Simulation summary

With DFT-PBEsol, we obtain for a neutral vacancy on the Rh sublattice in CuAl2-type Zr₂Rh (24-atom cell) an average DOS within approximately ±0.4 eV of the Fermi level of 1.286 states/eV per atom.
With r²SCAN+SOC, we obtain for TaNbN2 [P-6m2] an average DOS within approximately ±0.4 eV of the Fermi level of 0.068 states/eV per atom.
With WC, we obtain for rock-salt ScAs an average DOS within approximately ±0.4 eV of the Fermi level of 0.152 states/eV per atom.
Calculations on Ga replacing Pt (site 5 of 5) in orthorhombic Pt₁₀In₂AsP [Pmmm] (5% Ga) with optB88-vdW yield an average DOS within approximately ±0.4 eV of the Fermi level of 0.302 states/eV per atom.
With DFT-PBE, we obtain for Ge replacing Si in tetragonal Co₃NiSi₈ (cobalt nickel silicide) [I4/mmm] (12.5% Ge) (remark: doubtful) an average DOS within approximately ±0.4 eV of the Fermi level of 0.265 states/eV per atom.
With DFT-PBEsol, we obtain for a neutral vacancy on the Au sublattice in A15 Ti₃Au (32-atom cell) an average DOS within approximately ±0.4 eV of the Fermi level of 1.179 states/eV per atom.
With DFT (LDA), we obtain for InGaTeSe [P2/m] an average DOS within approximately ±0.4 eV of the Fermi level of 0.394 states/eV per atom.
Calculations on TaSiC2 [P3m1] with DFT-PBEsol yield an average DOS within approximately ±0.4 eV of the Fermi level of 0.317 states/eV per atom.
Calculations on As replacing C (site 1 of 2) in trigonal CSi₃ [P3m1] (1 in 8) with SCAN yield an average DOS within approximately ±0.4 eV of the Fermi level of 0.137 states/eV per atom.
With vdW-DF-C09, we obtain for N replacing O (next to 1 Si) in tetragonal HfNbSiGeO₈ [I4̄m2] (4.17% N) an average DOS within approximately ±0.4 eV of the Fermi level of 0.234 states/eV per atom.
Calculations on Cl replacing Se (site 4 of 5) in trigonal Pt₃SSe₅ [P3m1] (5% Cl) with PBE+D3(BJ) yield an average DOS within approximately ±0.4 eV of the Fermi level of 0.291 states/eV per atom.
With DFT-PBE, we obtain for Si replacing Ge (site 1 of 2) in tetragonal LiGe (lithium germanide) [I4₁/amd] (16.7% Si) an average DOS within approximately ±0.4 eV of the Fermi level of 0.214 states/eV per atom.
With DFT-PBEsol, we obtain for a neutral vacancy on the Zr sublattice in hexagonal Laves phase ZrAl₂ (36-atom cell) an average DOS within approximately ±0.4 eV of the Fermi level of 0.365 states/eV per atom.
With vdW-DF-C09, we obtain for trigonal ZrNbMo₂S₈ (zirconium niobium molybdenum sulfide) [P3m1] an average DOS within approximately ±0.4 eV of the Fermi level of 0.277 states/eV per atom.
Calculations on neutral Ru on the Ni site in cubic intermetallic RuNiAl₂ [Fm3̄m] (32-atom cell) with DFT-PBEsol yield an average DOS within approximately ±0.4 eV of the Fermi level of 0.274 states/eV per atom.
Calculations on monoclinic HfZr₂TiSi₄ (hafnium zirconium titanium silicide) [Pm] with DFT (r2SCAN) yield an average DOS within approximately ±0.4 eV of the Fermi level of 0.308 states/eV per atom.